UCe3B3C5 in Pmm2, no. 25 was studied in DFT-r2SCAN, where its mean interatomic distance between cerium and its 11 nearest neighbouring atoms equals 2.699 angstrom.

Within DFT-r2SCAN, U2Ce2B3C5 in Pmm2, no. 25 is found to have a mean interatomic distance between cerium and its 11 nearest neighbouring atoms of 2.638 angstrom.